First-principles data

With SevenNet-0 (machine-learned potential), we obtain for a bismuth-for-selenium substitution (Bi_{Se}) (next to 1 Mo and 2 V) in orthorhombic VMoSe₄ (#51) (1 in 16) (remark: doubtful: it includes the strain energy of another functional's geometry) a substitutional energy of 1.36 eV. With r2SCAN, we obtain for In substituting for Si in Zr2Si (I4/mcm) (1 in 8) a substitutional energy of 2.08 eV. With r2SCAN+rVV10, we obtain for a rubidium-for-barium substitution (RbBa) in hexagonal Bi₃TiBa (#194) (1 in 6) (remark: doubtful: it includes the strain energy of another functional's geometry) a substitutional energy of 1.58 eV. Calculations on a nitrogen-for-oxygen substitution (NO) in rhombohedral SnCrO₂ (#166) (1 in 14) with PBEsol (remark: doubtful) yield a substitutional energy of 2.90 eV. With BEEF-vdW, we obtain for a tantalum-for-iridium substitution (TaIr) in L12 Ir₃Nb (1 in 24) (remark: doubtful: it includes the strain energy of another functional's geometry) a substitutional energy of 0.55 eV. With r2SCAN, we obtain for a germanium-for-antimony substitution (GeSb) (site 3 of 3) in orthorhombic AlGa₆AsSb₆ (#44) (1 in 12) (remark: doubtful) a substitutional energy of 0.72 eV. With PBEsol, we obtain for a tantalum-for-titanium substitution (TaTi) in tetragonal Al₂Ir₂Mn₃Ti (#115) (1 in 4) (remark: doubtful) a substitutional energy of 0.54 eV. Calculations on Cd substituting for Al (site 2 of 3) in InGaAl3P5 (P1) (1 in 12) with optB88-vdW (remark: doubtful: it includes the strain energy of another functional's geometry) yield a substitutional energy of 2.11 eV.